Calculated properties

| Formula | Symmetry | Case | Functional | Remark | Isotropic ²⁷Al HFCC [MHz] | b(²⁷Al) = (A_∥ − A_iso)/2 [MHz] |
|---|---|---|---|---|---|---|
| wurtzite AlN | P63mc | vanadium (V, which isn't a vacancy) on Al's site, charge +1, spin 1/2, about Cs symmetry, nucleus: Al with 4 N at 1.87 to 1.92 Å, 3.14 Å from the atom with the most spin, mean of 2 alike | r2SCAN on HSE06 geometries | sensitive to the k-mesh; the isotropic part lacks core polarization | 13.1 | 1.20 |
| α-alumina | R-3c | Nb_Al, charge 0, spin 1, about C3 symmetry, nucleus: Al with 6 O at 1.84 to 2.01 Å, 2.78 Å from the atom with the most spin | HSE | the isotropic part lacks core polarization | -1.34 | 0.60 |